In<sub>3</sub>CuNi<sub>2</sub> [Cmmm]; rSCAN (remark: doubtful: it includes the strain energy of another functional's geometry); E<sub>f</sub>: -0.18 eV atom⁻¹
CoVSi [Amm2]; PBEsol; calculated bandgap energy: 0.00 eV